Simulation summary

SbI3ClF7 [P1] by SevenNet-l3i5 (machine-learned potential) (remark: doubtful: it includes the strain energy of another functional's geometry) => ΔE_mix vs. P1̄ SbI₃Cl₈ and P1̄ SbI₃F₈ 14.38 meV/atom